First-principles data

Task: estimate the r2SCAN+rVV10 result for a loss peak (mostly the O-H stretch of hydrogen-bonded OH bonded to Si) in the infrared difference spectrum (after less before, reacting groups only, field normal to the surface, 20 cm-1 line width) of the step O-H* + (O)2HfCl2* → (O)3HfCl* + HCl (earlier: HfCl4 binds at O-H and loses Cl as HCl, then the grafted group loses Cl as HCl to another O-H) on amorphous SiO2 with 4.1 OH per nm² (1.5 nm² cell) (remark: such values missed their lab check in r2SCAN+rVV10; one small patch, and a learned potential made the glass; the product may have lower forms).
Answer: band position (harmonic approximation) 3611 cm-1

Task: estimate the r2SCAN+rVV10 result for the band of the bend of SiH bonded to three Si (4 modes per cell) at the reacting site before the step SiH3* → SiH* + H2(g) (at two bonded surface atoms (Si-SiH3 and Si-H)) on (110)-oriented silicon with hydrogen surface termination outside the reaction site (1.3 nm² surface cell).
Answer: intensity-weighted band centre (harmonic) 629 cm-1 and harmonic frequency with H replaced by D 470 cm-1

Task: estimate the RPBE at r2SCAN's lattice result for interstitial N in wurtzite GaN [P63mc] (charge +2, C1 but nearly Cs symmetry, local vibrational mode: the 3rd highest of 3, an asymmetric Ga-N-Ga stretch, in a phonon gap) (remark: its lab check passed, but had no case like this).
Answer: harmonic wavenumber ν̃ 405 cm-1

Q: What does HSE06 at r2SCAN's lattice give for a vacancy of O next to interstitial H in theta-Al2O3 [C2/m] (charge -1, at a 3-fold site of O, Cs symmetry, local vibrational mode: the highest of 3, an asymmetric Al-H-Al stretch)?
A: The harmonic wavenumber ν̃ is 2110 cm-1.

Task: estimate the rev-vdW-DF2 result for the band of the C-H stretch of CH bonded to three C (3 modes per cell) at the reacting site after the step C-H* + SiMe3(NMe2) → C-SiMe3* + HNMe2 on (111)-oriented diamond with hydrogen termination (one H per topmost C) (0.9 nm² surface cell) (remark: the product may have lower forms).
Answer: intensity-weighted band centre (harmonic) 3046 cm-1

Q: What does r2SCAN+rVV10 give for a gain peak (mostly the symmetric N-H stretch of weakly hydrogen-bonded NH2 bonded to Si; the higher in wavenumber of 2 such) in the infrared difference spectrum (after less before, reacting groups only, field normal to the surface, 20 cm-1 line width) of the step N-H* + MoCl5 → N-MoCl4* + HCl on (0001)-oriented β-Si₃N₄ with 6.0 NH₂ and 6.0 NH surface species per nm² (1.5 nm² surface cell) (remark: such values missed their lab check in r2SCAN+rVV10; the product may have lower forms)?
A: The band position (harmonic approximation) is 3506 cm-1.

Task: estimate the rev-vdW-DF2 result for the band of the Hf-N stretch of N bonded to two C and Hf (mixed with the rock of CH3 bonded to C; rock of CH3 bonded to N; the highest in wavenumber of 3 such; one mode per cell) at the reacting site after the step O-H* + Hf(NEtMe)4 → O-Hf(NEtMe)3* + HNEtMe on Ge(100)-(2×1):H,OH (one of each per dimer, OH at the same end of every dimer in a row) (1.3 nm² surface cell) (remark: the product may have lower forms).
Answer: band position (harmonic approximation) 558 cm-1

Q: What does DFT-PBEsol give for the band of the bend of OH bonded to two Zr (one mode per cell) at the reacting site before the step O-H* + SiMe3(NMe2) → O-SiMe3* + HNMe2 on hydroxylated monoclinic ZrO2(-111), with 4.5 bridging OH per nm² (1.3 nm² cell) (remark: such values missed their lab check in r2SCAN+rVV10)?
A: The band position (harmonic approximation) is 760 cm-1.

Q: What does ωB97X-D3(BJ) give for gaseous GeCl2I (name: dichloroiodogermyl radical)?
A: The ω_1 (harmonic, 6 modes in ascending order) is 95 cm-1, the ω_2 (harmonic, 6 modes in ascending order) is 115 cm-1, the ω_3 (harmonic, 6 modes in ascending order) is 152 cm-1, the ω_4 (harmonic, 6 modes in ascending order) is 259 cm-1, the ω_5 (harmonic, 6 modes in ascending order) is 420 cm-1 and the ω_6 (harmonic, 6 modes in ascending order) is 435 cm-1.

Q: What does RPBE at r2SCAN's lattice give for Cu on Zn's site next to F on O's site in wurtzite ZnO [P63mc] (charge +1, Cs symmetry, local vibrational mode: the highest of 2, in a phonon gap) (remark: its lab check passed, but had no case like this)?
A: The harmonic wavenumber ν̃ is 299 cm-1.

Q: What does r2SCAN+rVV10 give for the band of the rock of CH3 bonded to N (the highest in wavenumber of 3 such; one mode per cell) at the reacting site after the step O-H* + SiMe2(NMe2)2 → O-SiMe2(NMe2)* + HNMe2 on hydroxylated m-HfO₂(1̄11) with 2.3 terminal and 2.3 bridging OH groups per nm² (1.3 nm² surface cell) (remark: such values missed their lab check in r2SCAN+rVV10; the product may have lower forms)?
A: The band position (harmonic approximation) is 1241 cm-1.

Task: estimate the ωB97X-D3(BJ) result for gaseous BHCl2 (name: dichloroborane).
Answer: ω_1 (harmonic, 6 modes in ascending order) 293 cm-1, ω_2 (harmonic, 6 modes in ascending order) 754 cm-1, ω_3 (harmonic, 6 modes in ascending order) 800 cm-1, ω_4 (harmonic, 6 modes in ascending order) 918 cm-1, ω_5 (harmonic, 6 modes in ascending order) 1114 cm-1 and ω_6 (harmonic, 6 modes in ascending order) 2717 cm-1

Task: estimate the DFT-r2SCAN result for As on Si's site next to interstitial H in 4H-SiC [P63mc] (4H polytype, charge 0, Cs symmetry, local vibrational mode: the 3rd highest of 3).
Answer: harmonic wavenumber ν̃ 1438 cm-1 and harmonic frequency with the defect's H replaced by D 1064 cm-1

Q: What does DFT-PBEsol give for the band of the symmetric Ru-N stretch of NH2 bonded to two Ru (mixed with the skeletal bend at Ru bonded to N and 9 Ru; one mode per cell) at the reacting site after the step NH3 → NH2* + H* (NH3 dissociates at a bond to H) on bare ruthenium (0001) substrate (1.0 nm² surface cell) (remark: such values missed their lab check in r2SCAN+rVV10; the product may have lower forms)?
A: The band position (harmonic approximation) is 525 cm-1.

Q: What does DFT-r2SCAN give for N on O's site next to N on O's site in Cu2O [Pn-3m] (charge -1, D2d symmetry, local vibrational mode: the 3rd highest of 3, shared by the defect's N and N, 2-fold degenerate) (remark: its lab check passed, but had no case like this; a nearby empty level may soften the modes too much)?
A: The harmonic wavenumber ν̃ is 693 cm-1, the wavenumber ν̃ in the harmonic approximation from the smaller displacement set of the XC functional comparison is 699 cm-1 and the harmonic frequency with ¹⁵N substituted for ¹⁴N at both N atoms of the defect is 676 cm-1.

Task: estimate the ωB97X-D3(BJ) result for gaseous ScFCl2⁻ (doublet, anion of: dichlorofluoroscandium).
Answer: ω_1 (harmonic, 6 modes in ascending order) 58 cm-1, ω_2 (harmonic, 6 modes in ascending order) 85 cm-1, ω_3 (harmonic, 6 modes in ascending order) 125 cm-1, ω_4 (harmonic, 6 modes in ascending order) 291 cm-1, ω_5 (harmonic, 6 modes in ascending order) 381 cm-1 and ω_6 (harmonic, 6 modes in ascending order) 583 cm-1

Q: What does HSE06 at r2SCAN's lattice give for Al on Ga's site next to N on O's site in InGaZnO4 [P2/m] (Ga and Zn ordered in rows, charge +2, C1 but nearly Cs symmetry, local vibrational mode: the highest of 4 found about its light atoms, mainly a stretch of O-N) (remark: its lab check passed, but had no case like this; the defect has a further local mode, which wasn't calculated)?
A: The harmonic wavenumber ν̃ is 1141 cm-1.

Task: estimate the rev-vdW-DF2 result for the band of the O-H stretch of OH bonded to two Ta (the higher in wavenumber of 2 such; one mode per cell) on OH-terminated amorphous Ta₂O₅ (4.7 OH nm⁻²) (1.3 nm² surface cell) (remark: such values missed their lab check in r2SCAN+rVV10; one small patch, and a learned potential made the glass).
Answer: band position (harmonic approximation) 3684 cm-1

Task: estimate the HSE06 at r2SCAN's lattice result for a complex of a C substitutional on O and a N substitutional on O in β-gallium sesquioxide [No. 12] (charge +3, at a 3-fold site of O, C1 symmetry, local vibrational mode: the 2nd highest of 2, mainly a stretch of O-C) (remark: its lab check passed, but had no case like this; the structure may be metastable in r2SCAN).
Answer: harmonic wavenumber ν̃ 1113 cm-1

Task: estimate the HSE06 at r2SCAN's lattice result for H in an interstitial position in rocksalt magnesium monoxide (charge +1, C3v symmetry, local vibrational mode: the highest of 2, mainly a stretch of O-H).
Answer: harmonic wavenumber ν̃ 3558 cm-1

Q: What does PBEsol at r2SCAN's lattice give for N in an interstitial position in c-diindium trioxide (charge +2, C1 symmetry, local vibrational mode: the highest of 3) (remark: its lab check passed, but had no case like this)?
A: The harmonic wavenumber ν̃ is 1120 cm-1.

Task: estimate the DFT-PBEsol result for the band of the rock of NH2 bonded to Al (the higher in wavenumber of 2 such; one mode per cell) at the reacting site after the step N-H* + Hf(NMe2)4 → N-Hf(NMe2)3* + HNMe2 on AlN(101̄0) with all Al on-top sites singly occupied by NH₂ and all N on-top sites by H (0.9 nm² surface cell) (remark: the product may have lower forms; less sure, as it couples to atoms that were held).
Answer: band position (harmonic approximation) 768 cm-1

Task: estimate the ωB97X-D3(BJ) result for gaseous SeOCl2⁻ (doublet, anion of: dichlorooxoselenium).
Answer: ω_1 (harmonic, 6 modes in ascending order) 89 cm-1, ω_2 (harmonic, 6 modes in ascending order) 106 cm-1, ω_3 (harmonic, 6 modes in ascending order) 193 cm-1, ω_4 (harmonic, 6 modes in ascending order) 243 cm-1, ω_5 (harmonic, 6 modes in ascending order) 288 cm-1 and ω_6 (harmonic, 6 modes in ascending order) 968 cm-1